Simulation summary

At the AM05 level, Mg3La3Cu2AuZn3 (space group Imm2) (remark: doubtful: it includes the strain energy of another functional's geometry) shows a mixing enthalpy with respect to F$\bar{4}$3m MgLaCuZn and F$\bar{4}$3m MgLaAuZn of 1.467 meV atom⁻¹.